Calculated properties

PBE predicts that Al5 Ir1 [R3̄c] (in the unit cell of CoAl₅) has a DOS near EF (about ±0.4 eV) of 0.422 states/eV per atom.